Computed values

Crystal & Symmetry & Case & Method & Remark & Magnetic moment per atom [μ_B/atom] \\
\hline
YTiCu$_{2}$ & P4/mmm & fixed YTiRu$_{2}$ cell & DFT (PBEsol) & - & 0.16 \\
TiCu$_{7}$ & Fm-3m & - & optB86b-vdW & - & 0.08 \\
hexagonal gadolinium oxide & P-3m1 & shear strain of +3.38% between the [1-100] and [0001] directions & PBEsol+SOC & - & 2.78 \\
Ca$_{3}$VO$_{4}$ & Cmmm & - & PBEsol+U & not the ground state & 0.38 \\
Mg3VO4 & P2/c & -2.4% biaxial strain in the (100) plane & r2SCAN+rVV10 & - & 0.00 \\
Heusler Co2MnSb & Fm-3m & at 3 GPa & hybrid DFT (HSE06) & - & 1.50 \\
Sr3Fe2O5 & Immm & at 6 GPa & DFT (r2SCAN) & - & 0.71 \\
Ni$_{2}$VPO$_{7}$ & Cm & - & PBEsol+U & - & 0.36 \\